First-principles data

compound	case	method	remark	average O 1s XPS binding-energy shift (initial-state approximation, referenced to the same atoms without the defect) [eV]
a-Ga-Zn-O (cation ratio Ga:Zn = 1:1)	10 non-hydroxyl O atoms (those within 4 Å of the defect) at interstitial H (charge -1; as a hydroxyl; nearest metals Zn at 2.5 Å, Ga at 2.5 Å, Zn at 2.5 Å, Ga at 2.6 Å and Ga at 3.0 Å)	r2SCAN meta-GGA	not checked against measurements; a learned potential made the glass; metals trap two of the electrons; includes a lasting rearrangement of the glass; without the cell's charged background, about 0.2 eV higher per unit of positive charge	0.00
non-crystalline In–Ga–Zn oxide with [In]:[Ga]:[Zn] = 3:1:1	11 O atoms (those within 4 Å of the defect) at interstitial H (charge -1; as H on metal; nearest metals Zn at 1.6 Å, In at 1.9 Å, In at 3.0 Å, In at 3.4 Å and In at 3.5 Å)	r2SCAN meta-GGA	not checked against measurements; a learned potential made the glass; usually not the lowest form at this charge; without the cell's charged background, about 0.2 eV higher per unit of positive charge	-0.08